Calculations on the reaction O-H* + Hf(NMe2)4 → O-Hf(NMe2)3* + HNMe2 (Hf(NMe2)4 = tetrakis(dimethylamido)hafnium) at a full inhibitor layer of butanal (bound by butanal + H* → C4H9O*; 3.0 per nm²) on hydroxylated m-ZrO<sub>2</sub>(-111) surface (4.5 bridging OH/nm²) (1.33 nm² cell) with optB88-vdW//r2SCAN+rVV10 (remark: not checked against measurements; the separated products may be too high) yield a reaction energy (from the separated reactants to the separated products) of -1.02 eV.
With RPBE on rescaled r2SCAN geometries, we obtain for an isolated 1.33 nm thick (111) slab of Ir (Fm-3m) (6 atomic layers) (remark: not checked against measurements) an excess energy over the bulk crystal (0 K) of 0.284 eV/atom and an excess energy per nominal surface area (0 K) of 2.09 J/m².
Calculations on the etch step (*N)2(*NH)SiF + HCOOH(g) → (*N)2SiF(OCHO)···*NH2 (HCOOH adding across the Si-N back bond (to *NH)) on β-Si<sub>3</sub>N<sub>4</sub>(0001) surface with 6.0 NH<sub>2</sub> and 6.0 NH groups per nm² (1.50 nm² cell) with HSE06-D3(BJ)//r2SCAN+rVV10 (remark: r2SCAN+rVV10 missed its lab check on barriers; a lower path may exist) yield an activation barrier (from the adsorbed state) of 1.16 eV, a transition-state energy (relative to the separated reactants) of 0.50 eV and a reverse barrier (from an intermediate) of 0.21 eV.
With PBEsol on r2SCAN geometries, we obtain for a primary O recoil in HfO<sub>2</sub> (monoclinic baddeleyite structure, axes a < b < c, β = 99°, bonded to 3 Hf, 192-atom cell at 0 K, kicked about 3° off the line of one of its bonds, towards that neighbour, 3° from pointing at a bonded neighbour, 68° from the c axis, on a line that passes 0.1 Å from the Hf atom 2.0 Å ahead, one trajectory after a recoil of 35.7 eV) (remark: not checked against measurements) an energy stored in the relaxed damage of 4.71 eV.
Calculations on rutile TiO<sub>2</sub> with 2 Ti replaced by La and 1 oxygen vacancy in a supercell of 8 formula units (lowest arrangement found, (110) film at -2% biaxial strain, space group P1) with HSE06 on r2SCAN+rVV10 geometries (remark: not checked against measurements; the rutile cell is probably only metastable; the rutile cell is partly reconstructed; for one orientation of the dopants) yield a computed band gap of 4.32 eV.
Calculations on substitutional Zn on an Hf site near the amorphous HfO<sub>2</sub>/amorphous InGaZn<sub>4</sub>O<sub>7</sub> interface (1.0 Å into the amorphous HfO2 from interface 1, at a site bonded to 5 O, Fermi level at the VBM of amorphous InGaZn4O7, against hcp Zn and hcp Hf) with r²SCAN (remark: one site in one model; not checked against measurements) yield a formation energy (charge +2) of 7.83 eV, a formation energy (charge +1) of 8.16 eV, a formation energy (charge 0) of 8.60 eV, a formation energy (charge -1) of 9.33 eV and a formation energy (charge -2) of 9.97 eV.
Calculations on AlH2(CH3) adsorbed on Al/Co-terminated CoAl(110) with r2SCAN+rVV10//rev-vdW-DF2 (remark: the same calculation in rev-vdW-DF2 missed its lab check; the slab's lower magnetic state isn't used) yield an adsorption energy (negative if bound) of -4.22 eV and a formation energy (against Al(s), CH4(g) and H2(g)) of -2.47 eV.
Calculations on the reaction Co(CH2CHCH2)(CO)3(g) + 2 SiH4(g) → CoSi2(s) + 3/4 CH3CHCH2(g) + 3/8 C2H4(g) + 3 CO(g) + 7/2 H2(g) with ωB97M-V with measured sublimation enthalpies and rev-vdW-DF2's formation energy of the solid (remark: this method missed its lab check) yield a reaction enthalpy at 298 K of -1.99 eV.
Calculations on the reaction Al* + 3 F* + 2 SiI4(g) → Al vacancy + AlFI2(g) + 2 SiFI3(g) at a top Al atom (originally bonded to 2 O and 2 F) on amorphous Al<sub>2</sub>O<sub>3</sub> with 7.2 F/nm² (1.11 nm² cell) with ωB97M-V//r2SCAN+rVV10 (remark: r2SCAN+rVV10 missed its lab check on which materials etch; one patch of a glass that a learned potential made; the surface is metastable, as it has a lower form) yield an overall reaction energy per atom removed of 2.66 eV.
With CCSD(T)//ωB97X-D3(BJ), we obtain for electron-impact ion-pair formation from gas-phase CoF(OH) yielding CoF⁺ and OH⁻ (remark: not checked against measurements) a thermochemical threshold energy at 0 K of 11.22 eV.
Calculations on an O atom (neighbours Zn at 1.95 Å (which has 4 O), Zn at 2.02 Å (4 O), In at 2.14 Å (5 O), In at 2.35 Å (5 O)) in amorphous multicomponent oxide with In, Ga and Zn cations in a mole ratio of 2:1:3 (defect-free, quenched sample 2) with HSE06 ΔSCF on r2SCAN geometries (remark: not checked against measurements; a learned potential made the glass) yield a core-level O 1s binding-energy shift (relative to its element's mean in the defect-free film) of 0.36 eV.
With HSE06 on r2SCAN+rVV10 geometries, we obtain for antipolar Pbca-HfO<sub>2</sub> with 9.38% of the host cations replaced by silicon (stress-free, one quasi-random Hf29Si3O64 cell) (remark: not checked against measurements; the polar phase is strongly distorted) an energy relative to the polar Pca21 phase of 49.4 meV per formula unit.
Calculations on the reaction Ni(tmeda)* → Ni(CH3N(CH3)CH2CHN(CH3)CH3)* + H* on Al/Ni-terminated NiAl(110) (tmeda: tetramethylethylenediamine) with harmonic transition-state theory on r2SCAN+rVV10//rev-vdW-DF2 (remark: the same calculation in rev-vdW-DF2 missed its lab check on barriers; the barrier may be too low, as DFT didn't follow the whole path) yield a log10 of the forward rate constant in s⁻¹ (200 °C) of 2.6, a log10 of the forward rate constant in s⁻¹ (300 °C) of 4.5, a log10 of the forward rate constant in s⁻¹ (400 °C) of 5.9 and a log10 of the backward rate constant in s⁻¹ (300 °C, per site at unit coverages) of 5.8.
With CCSD(T)//ωB97X-D3(BJ), we obtain for the gas-phase dipolar dissociation e⁻ + RuH → Ru⁺ + H⁻ + e⁻ (remark: not checked against measurements; includes a large, rough spin-orbit shift; an atom's spin-orbit lowering may be too small) a thermochemical threshold energy at 0 K of 9.12 eV.
With transition-state theory on r2SCAN+rVV10, we obtain for the reaction Ru(chd)(CO)3 → Ru(chd)(CO)2* + CO* (Ru(chd)(CO)3 = tricarbonyl(1,3-cyclohexadiene)ruthenium) at a full inhibitor layer of (dimethylamino)trimethylsilane (bound by SiMe3(NMe2) → SiC5H14N* + ½ H2; 1.9 per nm²) on bare (0001) face of ruthenium (1.57 nm² cell, gas at 10 Pa) (remark: not checked against measurements; from a constrained structure, not a true saddle; the inhibitors move aside, over an unknown barrier; the rate leaves out the wait in a deeper state, so may be far too fast; the top may be a constrained point on the way into the layer; with estimated vibrations) a log10 of the net rate per site in s⁻¹, ignoring competing reactions (150 °C) of 3.3, a log10 of the net rate per site in s⁻¹, ignoring competing reactions (250 °C) of 2.3 and a log10 of the net rate per site in s⁻¹, ignoring competing reactions (350 °C) of 1.6.
With rev-vdW-DF2//r2SCAN+rVV10, we obtain for AlCl₃(ads) on bare monoclinic-phase WO₃(001) (coverage 0.92 × 10¹⁴ cm⁻², molecular state) (remark: not checked against measurements; counts from the monomer, though the vapour can be largely dimers) an adsorption energy (negative if bound) of -1.76 eV.